With r2SCAN-D4//ωB97X-D3(BJ), we obtain for the gas-phase dissociative ionization e⁻ + CoCp(OH2) → CoCp⁺ + H2O + 2 e⁻ (remark: not checked against measurements) a thermochemical reaction threshold ΔE(0 K) of 7.68 eV.
Calculations on the gas-phase dissociative electron attachment e⁻ + Ta(NtBu)(OH) → Ta(OH) + NtBu⁻ with r2SCAN-D4//ωB97X-D3(BJ) (remark: not checked against measurements) yield a thermochemical reaction threshold ΔE(0 K) of 5.94 eV.
With B2GP-PLYP-D3(BJ)//ωB97X-D3(BJ), we obtain for the gas-phase dissociative electron attachment e⁻ + PhCOOH → C7H5O2⁻ (SMILES [O]C(=O)c1ccccc1) + H (parent molecule: benzoic acid) (remark: not checked against measurements) a thermochemical reaction threshold ΔE(0 K) of 1.03 eV.
With PBE0-D3(BJ)//ωB97X-D3(BJ), we obtain for the gas-phase dissociative ionization e⁻ + Nb(NtBu)(NEt2) → Nb(NtBu) + NEt2⁺ (rearranged) + 2 e⁻ (remark: not checked against measurements; a ground state's spin is unsure) a thermochemical reaction threshold ΔE(0 K) of 8.32 eV.
With PBE0-D3(BJ)//ωB97X-D3(BJ), we obtain for the gas-phase dissociative ionization e⁻ + Si(CH2SiMe3)(OMe)3 → Si(OMe)3 + CH2SiMe3⁺ (rearranged) + 2 e⁻ (remark: not checked against measurements) a thermochemical reaction threshold ΔE(0 K) of 10.45 eV.
With ωB97M-V//ωB97X-D3(BJ), we obtain for the gas-phase dissociative ionization e⁻ + GaMe2(tBu) → GaMe2⁺ + tBu + 2 e⁻ (remark: not checked against measurements) a thermochemical reaction threshold ΔE(0 K) of 8.61 eV.
With CCSD(T)//ωB97X-D3(BJ), we obtain for the gas-phase dissociative electron attachment e⁻ + AlH(NMe2) → Al(NMe2) + H⁻ (remark: not checked against measurements) a thermochemical reaction threshold ΔE(0 K) of 1.04 eV.
Calculations on PdI⁺ formation from gas-phase PdI₂ (e⁻ + PdI₂ → PdI⁺ + I + 2e⁻) with r2SCAN-D4//ωB97X-D3(BJ) (remark: not checked against measurements; includes a large, rough spin-orbit shift; a ground state's spin is unsure) yield a thermochemical reaction threshold ΔE(0 K) of 10.47 eV.
Calculations on the formation of the AlHBr⁺/H⁻ ion pair in electron collisions with free AlH₂Br molecules with CCSD(T)//ωB97X-D3(BJ) (remark: not checked against measurements) yield a thermochemical reaction threshold ΔE(0 K) of 10.13 eV.
With r2SCAN-D4//ωB97X-D3(BJ), we obtain for the gas-phase dissociative electron attachment e⁻ + SeH(NHMe) → Se(NHMe) + H⁻ (remark: not checked against measurements) a thermochemical reaction threshold ΔE(0 K) of 1.98 eV.
With CCSD(T)//ωB97X-D3(BJ), we obtain for the gas-phase dissociative ionization e⁻ + GaMe(OMe)2 → GaMe(OMe) + OCH3⁺ (rearranged) + 2 e⁻ (remark: not checked against measurements) a thermochemical reaction threshold ΔE(0 K) of 11.15 eV.
With PBE0-D3(BJ)//ωB97X-D3(BJ), we obtain for the formation of the RuF₂⁺/Cl⁻ ion pair in electron collisions with free RuF₂Cl molecules (remark: not checked against measurements) a thermochemical reaction threshold ΔE(0 K) of 9.31 eV.
With ωB97M-V//ωB97X-D3(BJ), we obtain for the gas-phase dissociative ionization e⁻ + SiMe2(NEtMe) → SiMe2 + NEtMe⁺ (rearranged) + 2 e⁻ (remark: not checked against measurements) a thermochemical reaction threshold ΔE(0 K) of 7.93 eV.
With PBE0-D3(BJ)//ωB97X-D3(BJ), we obtain for the gas-phase ion-pair formation e⁻ + InH2(NHMe) → InH(NHMe)⁺ + H⁻ + e⁻ (remark: not checked against measurements) a thermochemical reaction threshold ΔE(0 K) of 8.89 eV.
Calculations on the gas-phase dissociative electron attachment e⁻ + FeF(CO)3 → Fe(CO)3 + F⁻ with ωB97M-V//ωB97X-D3(BJ) (remark: not checked against measurements; a ground state's spin is unsure) yield a thermochemical reaction threshold ΔE(0 K) of 1.34 eV.
Calculations on MoS₂⁺ formation from gas-phase MoS₃ (e⁻ + MoS₃ → MoS₂⁺ + S + 2e⁻) with r2SCAN-D4//ωB97X-D3(BJ) (remark: not checked against measurements; the double hybrid and the other functionals disagree) yield a thermochemical reaction threshold ΔE(0 K) of 12.49 eV.
Calculations on the gas-phase dissociative electron attachment e⁻ + In(MeCp)Me2 → InMe2 + MeCp⁻ with ωB97M-V//ωB97X-D3(BJ) (remark: not checked against measurements) yield a thermochemical reaction threshold ΔE(0 K) of 0.90 eV.
With ωB97M-V//ωB97X-D3(BJ), we obtain for the gas-phase dissociative electron attachment e⁻ + SiH3CH2SiH2Me → SiH3CH2SiH2 + CH3⁻ (parent molecule: 1,3-disilabutane) (remark: not checked against measurements) a thermochemical reaction threshold ΔE(0 K) of 3.80 eV.
Calculations on dissociative electron capture by SnH(OH)₃ in the gas phase giving SnH(OH)₂ + OH⁻ with ωB97M-V//ωB97X-D3(BJ) (remark: not checked against measurements) yield a thermochemical reaction threshold ΔE(0 K) of 2.19 eV.
With PBE0-D3(BJ)//ωB97X-D3(BJ), we obtain for the gas-phase dissociative ionization e⁻ + EtOH → C2H5 + OH⁺ + 2 e⁻ (parent molecule: ethanol) a thermochemical reaction threshold ΔE(0 K) of 16.79 eV.
Calculations on gas-phase negative ion formation via e⁻ + SeF₆ → SeF₅ + F⁻ with r2SCAN-D4//ωB97X-D3(BJ) (remark: not checked against measurements) yield a thermochemical reaction threshold ΔE(0 K) of 0.27 eV.
Calculations on the gas-phase dissociative ionization e⁻ + SnCpMe3 → SnMe3⁺ + Cp + 2 e⁻ with ωB97M-V//ωB97X-D3(BJ) (remark: not checked against measurements) yield a thermochemical reaction threshold ΔE(0 K) of 8.74 eV.
Calculations on the gas-phase ion-pair formation e⁻ + GeF2(NH2) → GeF(NH2)⁺ + F⁻ + e⁻ with ωB97M-V//ωB97X-D3(BJ) (remark: not checked against measurements) yield a thermochemical reaction threshold ΔE(0 K) of 9.34 eV.
With CCSD(T)//ωB97X-D3(BJ), we obtain for the gas-phase ion-pair formation e⁻ + HfCl(NH2) → HfCl⁺ + NH2⁻ + e⁻ (remark: not checked against measurements; the spin-orbit correction may lower a closed shell slightly too much) a thermochemical reaction threshold ΔE(0 K) of 10.93 eV.
With ωB97M-V//ωB97X-D3(BJ), we obtain for the electron-induced heterolytic dissociation IrI(CO) → IrI⁻ + CO⁺ in the gas phase (remark: not checked against measurements; a ground state's spin is unsure) a thermochemical reaction threshold ΔE(0 K) of 14.59 eV.
With ωB97M-V//ωB97X-D3(BJ), we obtain for the formation of the RuO⁺/F⁻ ion pair in electron collisions with free RuOF molecules (remark: not checked against measurements; a ground state's spin is unsure) a thermochemical reaction threshold ΔE(0 K) of 9.79 eV.
With r2SCAN-D4//ωB97X-D3(BJ), we obtain for the gas-phase dissociative electron attachment e⁻ + WO2(NMe2) → WO2 + NMe2⁻ (remark: not checked against measurements) a thermochemical reaction threshold ΔE(0 K) of 3.85 eV.
Calculations on the gas-phase EI fragmentation pathway SiH(NSi₂H₆) + e⁻ → [SiH]⁺ + NSi₂H₆ + 2e⁻ with r2SCAN-D4//ωB97X-D3(BJ) (remark: not checked against measurements) yield a thermochemical reaction threshold ΔE(0 K) of 12.59 eV.
Calculations on the gas-phase dissociative electron attachment e⁻ + SiHMe(OEt)2 → SiH(OEt)2⁻ + CH3 with r2SCAN-D4//ωB97X-D3(BJ) (remark: not checked against measurements) yield a thermochemical reaction threshold ΔE(0 K) of 2.58 eV.
Calculations on the gas-phase electron-impact dissociative ionization RuCl₂ + e⁻ → Cl⁺ + RuCl + 2e⁻ with r2SCAN-D4//ωB97X-D3(BJ) (remark: not checked against measurements) yield a thermochemical reaction threshold ΔE(0 K) of 17.25 eV.
With B2GP-PLYP-D3(BJ)//ωB97X-D3(BJ), we obtain for the reaction NbOCl(g) + e⁻ → NbCl⁻(g) + O(g) (remark: not checked against measurements; a ground state's spin is unsure) a thermochemical reaction threshold ΔE(0 K) of 6.76 eV.
With B2GP-PLYP-D3(BJ)//ωB97X-D3(BJ), we obtain for the CH₂⁺ + SH⁻ channel in the electron-impact ion-pair dissociation of gas-phase CH₂SH (parent molecule: sulfanylmethyl radical) (remark: not checked against measurements) a thermochemical reaction threshold ΔE(0 K) of 11.83 eV.